DFT results

crystal  case  theory  remark  result
complex of one oxygen vacancy and 2 hydrogen atoms near the a-Al2O3/a-InGaZn4O7 interface  5.2 Å into the amorphous Al2O3 from interface 1  TASK  one site in one model; one charge is only metastable; the same calculation in HSE06 missed its lab check  transition level above valence band of amorphous InGaZn4O7 (+1/0) -0.43 eV
a-HfO2/a-InGaZn4O7 interface with a nearby oxygen vacancy  2.0 Å into the amorphous InGaZn4O7 from interface 2, at a site bonded to 1 Ga + 1 In + 2 Zn  r²SCAN  one site in one model; one charge is only metastable; the glass itself may hold the carrier; the defect moves or rebonds away from this site; includes a wider rearrangement of the stack; a lower structure may be missing; the same calculation in HSE06 missed its lab check  transition level above valence band of amorphous InGaZn4O7 (+2/0) 1.80 eV